Calculated properties

monoclinic ordered Sc0.25Ga0.5Al0.25N [No. 6], +6.75% shear, axes [100] and [010] / r2SCAN0 / calculated band gap 4.83 eV